Crystal & Symmetry & System & Method & Remark & ¹⁴N A-tensor eigenvalue of smallest magnitude [MHz] & Principal component of A(¹⁴N) with the second-largest magnitude [MHz] & ¹⁴N HFC tensor principal value of greatest magnitude [MHz] & Core-polarization contribution to the ¹⁴N isotropic hyperfine coupling constant [MHz] \\
\hline
h-BN & - & (B(N)–Be(B)) defect complex, at the measured lattice, charge 0, spin 1/2, about Cs symmetry, nucleus: N with 3 B at 1.45 to 1.47 Å, 2.51 Å from the atom with the most spin, mean of 2 alike & hybrid DFT (HSE06) & - & -0.85 & -1.07 & 2.07 & -0.76 \\
wurtzite AlN & P6₃mc & (Li(Al)–Zn(Al)) defect complex, charge 0, spin 3/2, about Cs symmetry, nucleus: N with 3 Al at 1.86 to 1.87 Å and 1 Li at 2.02 Å, 3.29 Å from the atom with the most spin & hybrid DFT (HSE06) & - & 2.80 & 3.09 & 9.75 & -3.04 \\
β-Si3N4 & P63/m & Si on N's site next to Si on N's site, charge +1, spin 1/2, on the N site with 3 Si at a mean 1.73 Å and the N site with 3 Si at a mean 1.73 Å, about C3 symmetry, nucleus: N with 3 Si at 1.72 Å, 6.01 Å from the atom with the most spin & hybrid DFT (HSE06) & this charge is never the stable one & 0.73 & 0.73 & 1.27 & -0.15 \\
wurtzite GaN & - & (Cd(Ga)–In(Ga)) defect complex, charge 0, spin 1/2, about Cs symmetry, nucleus: N with 2 Ga at 1.89 Å, 1 In at 2.11 Å and 1 Cd at 2.14 Å, 3.39 Å from the atom with the most spin & hybrid DFT (HSE06) & - & -0.25 & -0.38 & 22.1 & -7.66 \\